Simulation summary

Compound, Space group, System, Functional, Result
Pd3Ni, -, "slab model of the (0001) surface, thickness ~9 Å, Pt replacing the outermost Pd atoms", PBEsol, work function 5.65 eV
ScNiCu (100), "Cmcm, no. 63", 5.9 Å thick, r2SCAN, density of states within about 0.2 eV of the Fermi level 0.590 states/eV per atom
BaMgO2, "P3_121, no. 152", -, HSE06, computed widest gap near the Fermi level 4.728 eV; computed gap between filled and empty levels 4.728 eV
orthorhombic CaZrO3, -, -, HSE06, computed band gap 5.65 eV